When a neutral As monovacancy (VAs) in Ga4As3P (P-43m, no. 215) (32-atom supercell, elemental reference states) is calculated with PBEsol, the formation energy is 3.26 eV.

When a neutral Ni monovacancy (VNi) (site 1 of 2) in Ni3Sn (Pmmn, no. 59) (32-atom supercell, Sn-rich conditions) is calculated with PBEsol, the formation energy is 0.56 eV.

We ran r²SCAN on a neutral Sn-on-C antisite (SnC) (next to 4 Si) in SnSi4C5 (I-4, no. 82) (40-atom supercell, elemental reference states) and found that its formation energy is 7.01 eV.

We ran PET-OMat-S (machine-learned potential) on a neutral B self-interstitial (B_i) in AlBN2 (Cm, no. 8) (32-atom supercell, elemental reference states) and found that its formation energy is 2.48 eV.

We ran r²SCAN on a neutral C monovacancy (v_C) (site 5 of 6) in Ti2Ta2NbVC6 (Amm2, no. 38) (24-atom supercell, elemental reference states) and found that its formation energy is 0.76 eV.

We ran MACE-MPA-0 (machine-learned potential) on a neutral Cd vacancy (site 1 of 2) in Cd3Zn2O5 (R-3m) (30-atom cell, from the pure elements) and found that its formation energy is 2.41 eV.

We ran r²SCAN on a neutral O monovacancy (VO) in B4 magnesium monoxide (36-atom supercell, O-rich conditions) and found that its formation energy is 6.84 eV.

We ran PBEsol on a neutral Mn monovacancy (VMn) (site 2 of 2) in manganese(II) chromite (MnCr2O4) (F-43m, no. 216) (28-atom supercell, elemental reference states) and found that its formation energy is 1.83 eV.

When a neutral In monovacancy (VIn) (next to 1 As and 3 Sb) in In4BAs2Sb3 (Cm, no. 8) (30-atom supercell, elemental reference states) is calculated with PBEsol, the formation energy is 1.10 eV.

We ran PBE on a neutral In vacancy (site 2 of 2) in In2GaAlSb4 (P3m1) (32-atom cell, from the pure elements) and found that its formation energy is 2.02 eV.

When a neutral B monovacancy (VB) (site 1 of 5) in B5NP4 (Cm, no. 8) (30-atom supercell, elemental reference states) is calculated with PBEsol, the formation energy is 3.44 eV.

We ran PBEsol on a neutral Al vacancy (next to 1 As, 1 P and 2 Sb) in Al5PAs3Sb (P1) (30-atom cell, from the pure elements) and found that its formation energy is 2.71 eV.

We ran PET-OMAD-S (machine-learned potential) on a neutral Al monovacancy (VAl) (next to 8 Al and 4 Ir) in IrAgCuAl9 (P4mm, no. 99) (24-atom supercell, elemental reference states) and found that its formation energy is 0.36 eV.

When a neutral Hf monovacancy (VHf) (site 1 of 2) in Hf3ZrO8 (Amm2, no. 38) (24-atom supercell, elemental reference states) is calculated with optB86b-vdW (remark: doubtful: it includes the strain energy of another functional's geometry), the formation energy is 17.45 eV.

We ran PBEsol on a neutral H interstitial defect (H_i) in bcc elemental tantalum (32-atom supercell, elemental reference states) and found that its formation energy is -0.48 eV.

We ran WC on a neutral Mg-on-Cd antisite in MgCdF4 (P4/mmm) (24-atom cell, from the pure elements) (remark: doubtful: it includes the strain energy of another functional's geometry) and found that its formation energy is -3.73 eV.

When a neutral Al-on-Sc antisite (AlSc) in ScAlN2 (R-3m, no. 166) (28-atom supercell, elemental reference states) is calculated with SevenNet-0 (machine-learned potential), the formation energy is 1.68 eV.

We ran PET-OMat-S (machine-learned potential) on a neutral Zn self-interstitial (Zn_i) in MgZnO2 (Cm, no. 8) (36-atom supercell, elemental reference states) and found that its formation energy is 4.20 eV.

When a neutral Al monovacancy (VAl) (site 1 of 3) in Al3GaP4 (Cm, no. 8) (32-atom supercell, elemental reference states) is calculated with PBE (remark: doubtful: it includes the strain energy of another functional's geometry), the formation energy is 4.65 eV.

When a neutral K monovacancy (VK) (4-fold site) in K3TaO8 (I-42m, no. 121) (24-atom supercell, elemental reference states) is calculated with SCAN (remark: doubtful: it includes the strain energy of another functional's geometry), the formation energy is 4.73 eV.

We ran SevenNet-l3i5 (machine-learned potential) on a neutral O monovacancy (VO) (next to 1 Si) in Zr2GeSiO8 (I-4, no. 82) (24-atom supercell, elemental reference states) and found that its formation energy is 5.73 eV.

When a neutral B vacancy in calcite-type InBO3 (R-3c) (40-atom cell, from the pure elements) is calculated with LDA (remark: doubtful: it includes the strain energy of another functional's geometry), the formation energy is 11.31 eV.

When a neutral W monovacancy (VW) in ω-tungsten diboride (48-atom supercell, B-rich conditions) is calculated with rev-vdW-DF2 (remark: doubtful: it includes the strain energy of another functional's geometry), the formation energy is 1.08 eV.

When a neutral O self-interstitial (O_i) in alpha-cristobalite silicon(IV) oxide (P41212, no. 92) (24-atom supercell, O-rich conditions) is calculated with PBE (remark: doubtful: it includes the strain energy of another functional's geometry), the formation energy is 1.96 eV.